Calculated properties

With SevenNet-l3i5 (machine-learned potential), we obtain for Fe1 Mn1 Pd2 (space group I4/mmm, no. 139) (remark: not the ground state) a Hill-averaged shear modulus GH of 51.07 GPa, a Young's modulus E in the Hill approximation of 138.8 GPa, an elastic stiffness c11 of 192.6 GPa, an elastic stiffness c12 of 115.8 GPa, an elastic stiffness c13 of 174.8 GPa and an elastic stiffness c33 of 284.7 GPa.